Formula; Case; Theory; Remark; Bond length Cl-Mo [Å]; Height above the adsorbate-free surface's top heavy atom [Å]
unpassivated silicon (100) in the p(2×2) tilted-dimer structure; Cl atom (bonded to Mo) of intact adsorbed MoCl5, surface coverage 0.85 nm⁻²; r2SCAN+rVV10; "may be in another magnetic state; at best metastable, as a reacted form is lower"; 2.28; 3.8